Calculated properties

When the etch step F(g) → F (on its neighbour Si), with none of the surface's bonds parted (the first reaction of F• near the Si-Si dimer bond of (*Si)2(*SiI)SiI) on Si(100)-(2×1), with one I on each dimer atom (1.18 nm² cell) is calculated with HSE06-D3(BJ)//r2SCAN+rVV10 (remark: this method missed its lab check on barriers; a barrierless path may exist; a higher saddle may lie on the way; another bond may react more easily; includes the strain of a crowded layer; its electronic state is in doubt; semilocal DFT tends to lower or remove radicals' barriers; the etchant has already bound at the start; the path was followed in a higher electronic state; the saddle covers only a later part of the step; the saddle may be that of another motion), the transition-state energy (relative to the separated reactants) is -2.03 eV.
When the reaction Ge-O + HCl → Ge-Cl + H-O of one molecule with one Ge-O bond in GeO2 glass (one bond chosen as representative, 1.75 Å long, coordination 4 O at the attacked Ge and 2 Ge at the leaving O, angle at that O 126°) is calculated with r2SCAN+rVV10 (remark: barely checked against measurements; a learned potential made the glass; probably about 0.2 eV too low, to judge by coupled cluster on molecules; the highest of 2 saddles), the transition-state energy (relative to the free gas and the empty glass) is 0.64 eV and the activation barrier (from the molecule's lowest state beside the bond) is 1.02 eV.
When the reaction Ge-Se + NH3 → Ge-NH2 + H-Se of one molecule with one Ge-Se bond in GeSe2 glass (one bond chosen as representative, 2.38 Å long, coordination 4 Se at the attacked Ge and 2 Ge at the leaving Se, angle at that Se 80°) is calculated with PBE0-D3(BJ) on r2SCAN+rVV10 geometries (remark: barely checked against measurements; a learned potential made the glass; probably about 0.2 eV too low, to judge by coupled cluster on molecules; a higher saddle may lie on the way), the transition-state energy (relative to the free gas and the empty glass) is 0.96 eV and the activation barrier (from the molecule's lowest state beside the bond) is 1.48 eV.
When the reaction Si-CH3 + CH3OH → Si-OCH3 + CH4 of one molecule with one Si-CH3 bond in hydrogenated amorphous silicon carbide (SiC:H) with 42% H (modelled as Si40C44H60) (at one 1.89 Å bond picked as typical, with the attacked Si bonded to 4 C, and the leaving C to 3 H and 1 Si at angles of 111°, 111° and 112° to the bond) is calculated with rev-vdW-DF2 on r2SCAN+rVV10 geometries (remark: barely checked against measurements; the glass is a bond-switching model; probably about 0.2 eV too low, to judge by coupled cluster on molecules), the transition-state energy (relative to the free gas and the empty glass) is 2.63 eV and the activation barrier (from the molecule's lowest state beside the bond) is 2.02 eV.
When the etch step (*Ge)(*Si)(*SiCl)GeCl + Cl(g) → (*Ge)(*SiCl)GeCl2 + *Si• (Cl• breaking the Ge-Si back bond, from the Ge side) on (100)-(2×1) Si0.5Ge0.5 with one Cl on each dimer atom (at a site where one Ge atom starts bonded to Cl at 2.16, Si at 2.41, Si at 2.47, Ge at 2.44 Å, 1.22 nm² cell) is calculated with HSE06-D3(BJ)//r2SCAN+rVV10 (remark: this method missed its lab check on barriers; one random arrangement of the alloy; other bonds change too; semilocal DFT tends to lower or remove radicals' barriers; the saddle may be that of another motion; without the halogen atom's spin-orbit coupling), the transition-state energy (relative to the separated reactants) is -0.12 eV.
We ran r2SCAN on r2SCAN+rVV10 geometries on the reaction Si-O + H2 → Si-H + H-O of one molecule with one Si-O bond in BSG dielectric containing four boron atoms per 15 silicon atoms (represented by Si30B8O72) (one bond chosen as representative, 1.62 Å long, coordination 4 O at the attacked Si and 2 Si at the leaving O, angle at that O 136°) (remark: barely checked against measurements; the glass is a bond-switching model; probably about 0.2 eV too low, to judge by coupled cluster on molecules) and found that its transition-state energy (relative to the free gas and the empty glass) is 2.76 eV and its activation barrier (from the molecule's lowest state beside the bond) is 2.59 eV.
When the etch step (*Ge)SiI3 + I(g) → *Ge• + SiI4(g) (I• breaking the last Si-Ge back bond, from the Si side) on Ge(111), with one H on each top Ge atom (1.25 nm² cell) is calculated with rev-vdW-DF2//r2SCAN+rVV10 (remark: r2SCAN+rVV10 missed its lab check on barriers; a barrierless path may exist; semilocal DFT tends to lower or remove radicals' barriers; without the halogen atom's spin-orbit coupling), the transition-state energy (relative to the separated reactants) is -0.09 eV.
We ran r2SCAN+rVV10 on the reaction Si-C + HCl → Si-Cl + H-C of one molecule with one Si-C bond in Si42C10O64 model of amorphous silicon oxycarbide containing 9 at.% carbon and no hydrogen (for a representative 1.89 Å bond between the Si under attack (bound to 2 O, 2 C) and the leaving-group C (bound to 4 Si, at 84°, 103° and 112° to the bond)) (remark: barely checked against measurements; the glass is a bond-switching model; other bonds change too; probably about 0.2 eV too low, to judge by coupled cluster on molecules) and found that its transition-state energy (relative to the free gas and the empty glass) is 4.23 eV and its activation barrier (from the molecule's lowest state beside the bond) is 2.73 eV.
When the reaction Si-Si + NH3 → Si-NH2 + H-Si of one molecule with one Si-Si bond in amorphous SiO_x (x = 1.75) in a supercell of composition Si40O70 (one typical bond, r = 2.32 Å, attacked Si with CN_O = 3 and CN_Si = 1, leaving Si with CN_O = 2 and CN_Si = 2, leaving-atom angles to the bond 106°/106°/117°) is calculated with r2SCAN on r2SCAN+rVV10 geometries (remark: barely checked against measurements; the glass is a bond-switching model; probably about 0.2 eV too low, to judge by coupled cluster on molecules; the search may have missed a lower form), the transition-state energy (relative to the free gas and the empty glass) is 3.10 eV.
When the reaction Si-C + HBr → Si-Br + H-C of one molecule with one Si-C bond in OSG network (SiCOH) of composition Si32C16O48H32 whose bridging units are 25% CH2 (one bond selected for low E_product, r = 1.87 Å, θ(Si–C–X) = 103°/114°/116°, nearest neighbors of attacked Si: 2 O and 2 C, of leaving C: 2 H and 2 Si) is calculated with r2SCAN+rVV10 (remark: barely checked against measurements; the glass is a bond-switching model; other bonds change too; probably about 0.2 eV too low, to judge by coupled cluster on molecules), the transition-state energy (relative to the free gas and the empty glass) is 2.93 eV and the activation barrier (from the molecule's lowest state beside the bond) is 3.33 eV.
When the reaction Si-CH3 + HBr → Si-Br + CH4 of one molecule with one Si-CH3 bond in porous OSG low-k dielectric (SiCOH) with Si:CH3 = 3:2 (represented by Si27C18O45H54) (lowest of all such bonds tested) is calculated with PBE0-D3(BJ) on r2SCAN+rVV10 geometries (remark: barely checked against measurements; the glass is a bond-switching model; probably about 0.2 eV too low, to judge by coupled cluster on molecules), the transition-state energy (relative to the free gas and the empty glass) is 1.28 eV.
When the reaction B-O + H2S → B-SH + H-O of one molecule with one B-O bond in borophosphosilicate glass with three B and two P to 14 Si (modelled as Si28B6P4O75) (at one 1.35 Å bond picked as typical, with the attacked B bonded to 3 O, and the leaving O to 1 B and 1 Si at an angle of 142° to the bond) is calculated with PBE0-D3(BJ) on r2SCAN+rVV10 geometries (remark: barely checked against measurements; the glass is a bond-switching model; probably about 0.2 eV too low, to judge by coupled cluster on molecules), the transition-state energy (relative to the free gas and the empty glass) is 1.90 eV and the activation barrier (from the molecule's lowest state beside the bond) is 2.04 eV.
We ran r2SCAN+rVV10 on the reaction S-S + NH3 → S-NH2 + H-S of one molecule with one S-S bond in GeS2 glass (typical single bond, r = 2.02 Å, attacked S (1 S, 1 Ge), leaving S (1 S, 1 Ge, 105° to the bond)) (remark: barely checked against measurements; a learned potential made the glass; probably about 0.2 eV too low, to judge by coupled cluster on molecules; the highest of 2 saddles) and found that its transition-state energy (relative to the free gas and the empty glass) is 2.31 eV and its activation barrier (from the molecule's lowest state beside the bond) is 2.68 eV.
When the reaction Ga-O + CH3OH → Ga-OCH3 + H-O of one molecule with one Ga-O bond in InGaZnO4 glass (one scissile bond of 1.84 Å chosen for a low-energy product, 4 O around the attacked Ga, 2 Ga and 1 Zn around the leaving O at 111° and 123° to the scissile bond) is calculated with r2SCAN+rVV10 (remark: barely checked against measurements; a learned potential made the glass; other bonds change too; probably about 0.2 eV too low, to judge by coupled cluster on molecules; the search is unsure in glasses with a metal), the transition-state energy (relative to the free gas and the empty glass) is 1.11 eV.
When the reaction Si-H + HBr → Si-Br + H2 of one molecule with one Si-H bond in amorphous hydrogenated silicon carbonitride (a-SiCN:H) containing 21 at.% hydrogen (Si46N32C26H28 model) (at one 1.49 Å bond picked for a low transition state, with the attacked Si bonded to H at 1.49, N at 1.81, C at 1.94 and C at 2.13 Å, and the leaving H to 1 Si) is calculated with PBE0-D3(BJ) on r2SCAN+rVV10 geometries (remark: barely checked against measurements; the glass is a bond-switching model; this glass's gap and easiest reactions may be those of defects; probably about 0.2 eV too low, to judge by coupled cluster on molecules; the highest of 2 saddles), the transition-state energy (relative to the free gas and the empty glass) is 0.09 eV and the activation barrier (from the molecule's lowest state beside the bond) is 0.72 eV.
When the reaction Si-OH + HBr → Si-Br + H2O of one molecule with one Si-OH bond in amorphous SiO2 network averaging 1/6 OH group per Si atom (model stoichiometry Si36O75H6) (at one typical 1.61 Å bond of the attacked SiO4 unit, leaving O attached to 1 H and 1 Si, its other bond at 121° to this one) is calculated with PBE0-D3(BJ) on r2SCAN+rVV10 geometries (remark: barely checked against measurements; the glass is a bond-switching model; probably about 0.2 eV too low, to judge by coupled cluster on molecules; the highest of 2 saddles; includes a lasting rearrangement of the glass; a higher saddle may lie on the way), the transition-state energy (relative to the free gas and the empty glass) is 0.95 eV.
When the etch step (*N)3SiF + HF(g) + HF(g) → (*N)2SiF2 + *NH + HF(g) (HF breaking the Si-N back bond, with a second HF as the proton's relay) on amorphous Si3N4 with 4.3 NH2 and 4.3 NH per nm² (at the Si that starts bonded to F at 1.60, N at 1.73, N at 1.76 and N at 1.78 Å, whose 1.78 Å bond breaks, 1.16 nm² cell) is calculated with r2SCAN+rVV10 (remark: this method missed its lab check on barriers; a higher saddle may lie on the way; its edge-sharing tetrahedra may be unusually reactive; one patch of a glass that a learned potential made; one site of one small amorphous model; the surface is metastable, as it has a lower form), the transition-state energy (relative to the separated reactants) is -0.86 eV and the reverse barrier (from the adsorbed products) is 1.72 eV.
When the reaction Si-CH3 + H2S → Si-SH + CH4 of one molecule with one Si-CH3 bond in methylated silica glass (SiCOH) with equal numbers of methyl groups and Si atoms (simulation cell Si22C22O33H66) (on average for 3 bonds taken as representative) is calculated with r2SCAN+rVV10 (remark: barely checked against measurements; the glass is a bond-switching model; probably about 0.2 eV too low, to judge by coupled cluster on molecules), the transition-state energy (relative to the free gas and the empty glass) is 2.30 eV and the activation barrier (from the molecule's lowest state beside the bond) is 2.55 eV.
When the reaction Y-O + H2 → Y-H + H-O of one molecule with one Y-O bond in Y2O3 glass (lowest of all such bonds tested) is calculated with PBE0-D3(BJ) on r2SCAN+rVV10 geometries (remark: barely checked against measurements; a learned potential made the glass; probably about 0.2 eV too low, to judge by coupled cluster on molecules; the search is unsure in glasses with a metal; the molecule may have easier ways to react), the transition-state energy (relative to the free gas and the empty glass) is 0.16 eV.
We ran HSE06-D3(BJ)//r2SCAN+rVV10 on the ligand transfer F* + Al(CH3)3 → CH3* + AlF(CH3)2, which hands CH3 to a top Ga atom (originally bonded to 3 F and 2 O) on fluorinated β-Ga2O3(010) with 11.6×10¹⁴ F/cm² (surface area of 1.37 nm² per cell) (remark: r2SCAN+rVV10 missed its lab check on barriers; a bond has opened before the start, over an unknown barrier; the saddle may be that of another motion; the surface is metastable, as it has a lower form) and found that its transition-state energy (relative to the separated reactants) is -2.17 eV and its reverse barrier (from the adsorbed products) is 0.72 eV.
When the reaction As-Se + H2 → As-H + H-Se of one molecule with one As-Se bond in As2Se3 glass (lowest of all such bonds tested) is calculated with r2SCAN on r2SCAN+rVV10 geometries (remark: barely checked against measurements; a learned potential made the glass; probably about 0.2 eV too low, to judge by coupled cluster on molecules), the transition-state energy (relative to the free gas and the empty glass) is 1.20 eV.
We ran rev-vdW-DF2//r2SCAN+rVV10 on the etch step (*O)SiF3 + HF(g) + HF(g) → *OH + HF(g) + SiF4(g) (HF breaking the last Si-O back bond, with a second HF as the proton's relay; once the site has reacted with 2 HF) on α-cristobalite SiO2(101) with a surface NH2 density of 4.9 nm⁻² (simulation cell of 1.63 nm²) (remark: r2SCAN+rVV10 missed its lab check on barriers; a higher saddle may lie on the way; a lower path may exist; the surface is metastable, as it has a lower form) and found that its transition-state energy (relative to the separated reactants) is 0.30 eV and its reverse barrier (from the adsorbed products) is 1.21 eV.
When the reaction Si-O + HBr → Si-Br + H-O of one molecule with one Si-O bond in fluorosilicate glass (SiOF) with 7% F (modelled as Si36F8O68) (mean over 3 typical bonds) is calculated with r2SCAN+rVV10 (remark: barely checked against measurements; the glass is a bond-switching model; probably about 0.2 eV too low, to judge by coupled cluster on molecules; at some sites the attacked bond doesn't fully break), the transition-state energy (relative to the free gas and the empty glass) is 1.66 eV and the activation barrier (from the molecule's lowest state beside the bond) is 1.94 eV.
We ran r2SCAN+rVV10 on the reaction Si-O + H2S → Si-SH + H-O of one molecule with one Si-O bond in amorphous SiOCN network in which 11% of the atoms are hydrogen (simulation cell Si40O40N18C10H14) (at a representative 1.66 Å Si–O bond, attacked Si coordinated by 2 O, 1 N and 1 C, leaving O by 2 Si, Si–O–Si angle 120°) (remark: barely checked against measurements; the glass is a bond-switching model; probably about 0.2 eV too low, to judge by coupled cluster on molecules; the attacked bond doesn't fully break) and found that its transition-state energy (relative to the free gas and the empty glass) is 2.49 eV and its activation barrier (from the molecule's lowest state beside the bond) is 2.47 eV.
When the reaction Si-N + HCl → Si-Cl + H-N of one molecule with one Si-N bond in Si4O5N2 glass (one representative bond, length 1.71 Å, reacting Si center with 1 O and 3 N neighbors, departing N with 3 Si at 113° and 119° relative to the bond) is calculated with PBE0-D3(BJ) on r2SCAN+rVV10 geometries (remark: barely checked against measurements; a learned potential made the glass; probably about 0.2 eV too low, to judge by coupled cluster on molecules; the highest of 2 saddles; the attacked bond doesn't fully break), the transition-state energy (relative to the free gas and the empty glass) is 1.37 eV and the activation barrier (from the molecule's lowest state beside the bond) is 1.32 eV.
When the reaction Si-N + CH3OH → Si-OCH3 + H-N of one molecule with one Si-N bond in amorphous SiBCN network in which 8% of the atoms are hydrogen (simulation cell Si28B24N54C8H10) (at a typical 1.79 Å bond making Si–N–Si angles of 114° and 132°, target Si bonded to 4 N, leaving N to 3 Si) is calculated with PBE0-D3(BJ) on r2SCAN+rVV10 geometries (remark: barely checked against measurements; the glass is a bond-switching model; other bonds change too; this glass's gap and easiest reactions may be those of defects; probably about 0.2 eV too low, to judge by coupled cluster on molecules; the attacked bond doesn't fully break), the transition-state energy (relative to the free gas and the empty glass) is 2.72 eV and the activation barrier (from the molecule's lowest state beside the bond) is 3.39 eV.
When the etch step (*N)(*O)2Si(NH2) + HCl(g) → (*O)2SiCl(NH2) + *NH (HCl breaking the Si-N back bond) on NH2/OH/NH-terminated a-Si2N2O (1.7, 3.4 and 3.4 groups/nm², respectively) (site: Si, initial bonds: O 1.63 Å, O 1.64 Å, N 1.71 Å, N 1.72 Å, bond broken: 1.72 Å, cell area: 1.18 nm²) is calculated with r2SCAN+rVV10 (remark: this method missed its lab check on barriers; its edge-sharing tetrahedra may be unusually reactive; one patch of a glass that a learned potential made; one site of one small amorphous model; the surface is metastable, as it has a lower form), the transition-state energy (relative to the separated reactants) is 0.52 eV and the reverse barrier (from an intermediate) is 0.80 eV.
When the reaction Al-O + HF → Al-F + H-O of one molecule with one Al-O bond in MgAl2O4 glass (attack on Al with 5 O ligands, at one bond of length 1.84 Å selected for a low TS, leaving O attached to 2 Al and 1 Mg at 94° and 141° relative to the bond) is calculated with PBE0-D3(BJ) on r2SCAN+rVV10 geometries (remark: barely checked against measurements; a learned potential made the glass; probably about 0.2 eV too low, to judge by coupled cluster on molecules; the search is unsure in glasses with a metal; the attacked bond doesn't fully break), the transition-state energy (relative to the free gas and the empty glass) is -0.17 eV and the activation barrier (from the molecule's lowest state beside the bond) is 0.27 eV.
We ran r2SCAN+rVV10 on the reaction Ca-O + H2 → Ca-H + H-O of one molecule with one Ca-O bond in amorphous CaMgSi2O6 (at one 2.45 Å bond picked for a low product, with the attacked Ca bonded to 5 O, and the leaving O to 1 Si, 1 Mg and 1 Ca at angles of 98° and 137° to the bond) (remark: barely checked against measurements; a learned potential made the glass; other bonds change too; probably about 0.2 eV too low, to judge by coupled cluster on molecules; the search is unsure in glasses with a metal) and found that its transition-state energy (relative to the free gas and the empty glass) is 1.14 eV.
We ran r2SCAN on r2SCAN+rVV10 geometries on the reaction Si-Si + HCl → Si-Cl + H-Si of one molecule with one Si-Si bond in amorphous SiO_x (x = 1.5) in a supercell of composition Si44O66 (one typical bond, r = 2.33 Å, attacked Si with CN_O = 3 and CN_Si = 1, leaving Si with CN_O = 1 and CN_Si = 3, leaving-atom angles to the bond 104°/108°/114°) (remark: barely checked against measurements; the glass is a bond-switching model; other bonds change too; probably about 0.2 eV too low, to judge by coupled cluster on molecules) and found that its transition-state energy (relative to the free gas and the empty glass) is 1.82 eV and its activation barrier (from the molecule's lowest state beside the bond) is 1.78 eV.
We ran rev-vdW-DF2 on r2SCAN+rVV10 geometries on the reaction Hf-O + NH3 → Hf-NH2 + H-O of one molecule with one Hf-O bond in La2Hf2O7 glass (at one typical bond) (remark: barely checked against measurements; a learned potential made the glass; probably about 0.2 eV too low, to judge by coupled cluster on molecules; the search is unsure in glasses with a metal; the attacked bond doesn't fully break) and found that its transition-state energy (relative to the free gas and the empty glass) is 2.29 eV.
When the reaction Ge-Se + NH3 → Ge-NH2 + H-Se of one molecule with one Ge-Se bond in amorphous GeSe (at one 2.4 Å bond picked as typical, with the attacked Ge bonded to 2 Se and 2 Ge, and the leaving Se to 2 Ge at an angle of 94° to the bond) is calculated with r2SCAN on r2SCAN+rVV10 geometries (remark: barely checked against measurements; a learned potential made the glass; other bonds change too; probably about 0.2 eV too low, to judge by coupled cluster on molecules; a higher saddle may lie on the way), the transition-state energy (relative to the free gas and the empty glass) is 1.99 eV and the activation barrier (from the molecule's lowest state beside the bond) is 1.44 eV.